DFT results

extra Ir atom in densified amorphous SiO$_2$, 0 charge state, average over supercells / r2SCAN+rVV10 on r2SCAN geometries (remark: not checked against measurements; the glass is a bond-switching model) / migration energy barrier to a distance of 10 Å, referenced to the lowest site 2.04 eV
cubic Y2O3 (space group Ia-3), Si on Y's site next to Si on Y's site, charge +2, on the Y site with 6 O at 2.25 to 2.33 Å / r2SCAN meta-GGA / 2-atom average QTAIM charge for the lower-valued of 2 kinds of O site 3.5 Å from the defect centre -1.58 e / Bader charge on a single O atom at 3.5 Å from the defect centre, the higher of 2 distinct values there -1.41 e / atoms-in-molecules (AIM) charge of one oxygen atom 4.7 Å from the defect's center -1.42 e / atoms-in-molecules (AIM) charge of one yttrium atom 4.7 Å from the defect's center 2.20 e / atoms-in-molecules (AIM) charge of one yttrium atom 5.5 Å from the defect's center 2.20 e
InGaZnO$_4$ (amorphous), O atom (neighbours Ga at 1.86 Å (which has 3 O), Ga at 1.88 Å (5 O), Zn at 1.92 Å (5 O); 2.76 Å from the defect) at an O vacancy holding one H (charge -1; as H on metal; the missing O was bonded to 1 In, 2 Ga and 1 Zn; nearest metals Ga at 1.5 Å, Zn at 1.7 Å, In at 2.4 Å, Ga at 2.5 Å and Ga at 2.9 Å) / HSE06 ΔSCF on r2SCAN geometries (remark: not checked against measurements; a learned potential made the glass; it may ionize in a larger cell; metals trap two of the electrons, and in HSE06 such forms are almost never as stable as charge +1; without the cell's charged background, about 0.2 eV higher per unit of positive charge) / XPS chemical shift ΔE$_b$ of the O 1s level relative to its mean in the defect-free film -0.23 eV
wurtzite aluminum nitride, As-for-Al substitution, M$_{tot}$ = 0 μ_B at q = 0, M$_{tot}$ = 1 μ_B at q = -1 / r2SCAN + one-dimensional multiphonon theory with HSE06 coupling (remark: one charge is never the lowest (negative U); the carrier changes its orbital on the way; from an extrapolated curve; depends on where the coupling is taken; such values missed their lab check badly, and real capture can be far faster) / σ$_n$ (direct multiphonon, 300 K, q = 0) 6.8e-16 cm²
clean RuO$_2$(110) surface, ordered monolayer of the sulfonic acid C4H10O3S (R-SO3H → RSO3* + H*, R = butyl, H* on a surface anion), 2-molecule cell, 3.4 molecules/nm² / rev-vdW-DF2 (remark: this kind of calculation missed its lab check; r2SCAN+rVV10's magnetism here may be an artefact; such changes were mostly too negative; without spin, though the layer may be magnetic) / coating-induced work function change 0.02 eV
amorphous In-Ga-Zn-O (In:Ga:Zn = 1:1:2), O atom (bonded to 1 In, 1 Ga and 1 Zn; 2.97 Å from the defect) at an O vacancy holding two H (charge 0; as two H on metals; the missing O was bonded to 1 In, 1 Ga and 2 Zn; nearest metals In at 2.1 Å, Zn at 2.1 Å, Zn at 2.1 Å, Ga at 2.5 Å and Zn at 3.4 Å) / HSE06 on r2SCAN geometries (remark: such values missed their lab check; a learned potential made the glass) / nuclear quadrupole coupling constant C_Q of ¹⁷O 6.23 MHz
aqueous [Cu(NH3)3(H2O)3]³⁺, octahedral, singlet / ωB97M-V/SMD//B3LYP-D4 with 12 explicit outer waters / total IAO charge on the outer water molecules 0.69 e
monoclinic zirconium dioxide, Cr-for-Zr substitution, charge -2, spin 2, about C1 symmetry, nucleus: O with 3 Zr at 2.07 to 2.16 Å, 2.78 Å from the atom with the most spin / r2SCAN on HSE06 geometries / ¹⁷O NQCC -0.79 MHz / local spin population from Voronoi analysis 0.022 electrons
wurtzite gallium(III) nitride (space group #186), Ga vacancy neighboring a Cd-for-Ga substitution, M$_{tot}$ = 1 μ_B at q = +1, M$_{tot}$ = 0 μ_B at q = 0 / DD-r2SCAN (remark: the same atoms are lower as another defect; such values missed their lab check) / reorganization energy in charge state +1, from the optimized geometry of charge state 0 0.61 eV / S (q = +1, from the q = 0 geometry) 15 / effective phonon energy ħΩ in charge state +1, along the +1/0 configuration coordinate 34 meV / reorganization energy in charge state 0, from the optimized geometry of charge state +1 0.70 eV / S (q = 0, from the q = +1 geometry) 17 / effective phonon energy ħΩ in charge state 0, along the +1/0 configuration coordinate 36 meV
interstitial O at the Σ5 (210)[001] symmetric tilt grain boundary in rock-salt TiN, areal solute density 1/0.80 nm⁻² / GGA-PBEsol (remark: not checked against measurements) / minimum segregation energy over all sites, referenced to an interstitial site in bulk TiN (negative = attractive) -5.21 eV
bare Mo(110), band of the wag of CH2 bonded to two Mo and O (one mode per cell) at the reacting site after the step OMe* → H2C=O* + H* (earlier: OMe is adsorbed alone), 1.1 nm² cell / r2SCAN+rVV10 (remark: such values missed their lab check in r2SCAN+rVV10; the product may have lower forms) / harmonic frequency ω 1179 cm⁻¹ / harmonic wavenumber with deuterium substituted for hydrogen 911 cm⁻¹
Br/Si(100) at a coverage of 13.5 nm⁻² (substrate initially bare with p(2×2) buckled dimers), recoil ejection of Si2Br5 from the surface, center-of-mass impulse on Si$_2$Br$_5$ along the outward normal, with its Si atom 3.48 Å below the highest atom and 1 Si-Si bond to the substrate, cell area 1.18 nm², T = 0 K / r2SCAN molecular dynamics (remark: not checked against measurements; may be off, as the trajectory didn't conserve energy well) / kinetic energy left in the outward centre-of-mass motion of Si$_2$Br$_5$ once free of the surface, estimated for a recoil of 1.925 eV 0.05 eV
the gas-phase ligand exchange GeH(CH2CH3)3 + Zn(C2H5)2 → Ge(CH2CH3)4 + ZnH(C2H5) / ωB97X-D3(BJ) / ΔS of reaction at 1 bar and 298 K -19.0 J/(mol K) / zero-point energy difference (products minus reactants) -2.1 kJ mol⁻¹
CH$_3$CHCH$_2$ adsorbate on Al/Cu-terminated η2-CuAl(001) slab (axes b < c < a) / r2SCAN+rVV10//rev-vdW-DF2 (remark: the same calculation in rev-vdW-DF2 missed its lab check on binding energies) / ΔG$_{ads}$ (harmonic approximation, 200 °C, 10 Pa) 0.06 eV / ΔG$_{ads}$ (harmonic approximation, 300 °C, 10 Pa) 0.33 eV / ΔG$_{ads}$ (harmonic approximation, 400 °C, 10 Pa) 0.60 eV
the reactant complex of the gas-phase protolysis MoO(CH3O)2Cl2 + CH3OH → MoO(CH3O)3Cl + HCl, singlet / ωB97X-D3(BJ) / entropy relative to the separated reactants at 298 K and 1 bar -158.1 J/(mol K) / Hirshfeld partial charge summed over the first reactant's atoms -0.12 e
CH2CF2 adsorbed on Rh(100) / r2SCAN+rVV10//rev-vdW-DF2 (remark: the same calculation in rev-vdW-DF2 missed its lab check) / E$_{ads}$ (negative if bound) -1.69 eV / reaction energy to form it from the gases CH$_4$, HF and H$_2$ 2.37 eV
CH$_3$CH(CH$_3$)NH–NiSi(010) adsorption system (nickel/silicon surface termination, Miller indices in the b < a < c setting) / rev-vdW-DF2 / q$_{ads}$ (Bader) -0.75 e / ΔΦ (after minus before adsorption) at one adsorbate per 1.16 nm² -0.79 eV / maximum harmonic vibrational wavenumber of the adsorbate 3218 cm⁻¹
Ge(100)-(2×1) with one OH and one H per dimer, all OH on the same side of the dimer row, reaction O-H* + AlMe3 → O-AlMe2* + CH4 (first ligand exchange), lateral cell area of 1.28 nm² / transition-state theory on HSE06-D3(BJ)//r2SCAN+rVV10 (remark: r2SCAN+rVV10 missed its lab check on barriers) / log10 of the rate coefficient in s⁻¹ for crossing the barrier out of the adsorbed state at 100 °C 3.0 / log10 of the rate coefficient in s⁻¹ for crossing the barrier out of the adsorbed state at 200 °C 5.1 / log10 of the rate coefficient in s⁻¹ for crossing the barrier out of the adsorbed state at 300 °C 6.5 / log10 of the rate coefficient in s⁻¹ for crossing the barrier out of the adsorbed state at 400 °C 7.5
polar Pca2₁ phase of HfO$_2$ with 3.12 cat.% Ba and 6.25 cat.% Ta, zero stress, single Hf$_{29}$Ta$_2$BaO$_{64}$ SQS cell, homogeneous polarization switching with polar and spacer layers interchanged / HSE06 on r2SCAN+rVV10 geometries (remark: not checked against measurements; may be too low, as this method's own top may lie elsewhere) / switching barrier E$_b$ 30.5 meV per formula unit
trivalent silicon defect bonded to three carbon atoms near the interface of SiO$_2$ on the polar faces of 4H-SiC, 0.8 Å into the 4H-SiC from interface 1, the Si face, (0001), of 4H-SiC against SiO2, total charge 0, reaction: Si-H + H′2 → Si-H′ + HH′ / RPBE (remark: one path at one site in one model; an end point may not be fully relaxed; the reactants have a lower arrangement; the same calculation in HSE06 missed its lab check) / initial state (IS) energy with the noninteracting neutral passivated defect and H$_2$ gas molecule as the reference 0.41 eV
clean diamond(001)-2×1, neutral Ge atom on C's site, 1.01 nm² cell / r2SCAN+rVV10 / Bader charge of the Ge atom (in the fourth atomic layer (between the dimer rows)) 1.67 e / Bader charge of the Ge atom (in the fourth atomic layer (under a dimer row)) 1.69 e / sixth-layer Ge Bader charge 1.70 e / Bader charge of the Ge atom (in the ninth atomic layer) 1.70 e
HfO2 (space group Pca21), La on Hf's site next to Ta on Hf's site, charge -3, spin 1/2, about C1 symmetry, nucleus: Ta with 6 O at 2.00 to 2.39 Å and 1 Hf at 2.93 Å, part of the defect and with the most spin / PBEsol on HSE06 geometries (remark: transition-metal guests' couplings missed their lab check; the electron may be partly the host's own; the orbital term is left out, and may be large; the isotropic part lacks core polarization) / tantalum-181 axial hyperfine constant (A∥ − a)/2 42.8 MHz
amorphous phase of Nb$_2$O$_5$, one triplet O2 molecule / r2SCAN on r2SCAN+rVV10 geometries (remark: not checked against measurements; a learned potential made the glass; the search can miss sites where the gas takes an electron or reacts; in some cells what the saddle joins is unconfirmed, or the top is approximate, as no saddle converged, or a lower path may be missing, or counted from a lower form of the glass) / migration barrier from the lowest-energy site to the highest saddle point on the most favorable path through the glass, median across 5 simulation cells 1.79 eV
complexation equilibrium [Fe(H$_2$O)$_6$]²⁺ + I⁻ ⇌ [FeI(H$_2$O)$_5$]⁺ + H$_2$O in water / PBE0-D3(BJ)/SMD//B3LYP-D4 with no outer waters (remark: the same calculation in ωB97M-V/SMD missed its lab check; the method's mean absolute error on like measurements is 10.0 log units) / log10 of the stability constant at 25 °C 3.5